## Lu2HfO4Se (space group R-3m)
DFT (r2SCAN) results
r2SCAN-calculated ε_inf: 5.21

## Cu4PSe4I (space group I-4)
DFT (r2SCAN) results
r2SCAN-calculated ε_inf: 13.01

## Al3BN4 (space group I-42m)
DFT (r2SCAN) results
r2SCAN-calculated ε_inf: 4.46

## Ga5V4O16(PO4)·H2O (space group P1)
DFT (r2SCAN) results
r2SCAN-calculated ε_inf: 2.78

## CsBaSrLaMg8Al8N16 (space group I-4)
DFT (r2SCAN) results
r2SCAN-calculated ε_inf: 5.07

## V2W3O14 (space group R-3m)
DFT (r2SCAN) results
r2SCAN-calculated ε_inf: 6.10

## ScSbO3 (space group R3m)
DFT (r2SCAN) results
r2SCAN-calculated ε_inf: 4.36

## ZnO (space group Pmmn)
DFT (r2SCAN) results
r2SCAN-calculated ε_inf: 4.47
measured: ZnO (P63mc): electronic permittivity 3.7 (optical frequencies)

## RbNaTlGaF6 (space group F-43m)
DFT (r2SCAN) results
r2SCAN-calculated ε_inf: 2.49

## Ca3PbSe4 (space group I4/mmm)
DFT (r2SCAN) results
r2SCAN-calculated ε_inf: 7.26

## Si39BC39As (space group P1)
DFT (r2SCAN) results
r2SCAN-calculated ε_inf: 6.75

## Al4Si33C36 (space group P3m1)
DFT (r2SCAN) results
r2SCAN-calculated ε_inf: 6.75

## Sr2LaN2Cl (space group P-3m1)
DFT (r2SCAN) results
r2SCAN-calculated ε_inf: 5.47

## KDyP2O7·2H2O (space group P2_1/c)
DFT (r2SCAN) results
r2SCAN-calculated ε_inf: 2.41

## Th3Ni3Sb4 (space group I-43d)
DFT (r2SCAN) results
r2SCAN-calculated ε_inf: 23.41

## ordered In0.5Al0.5F2 (space group C2/c)
DFT (r2SCAN) results
r2SCAN-calculated ε_inf: 3.30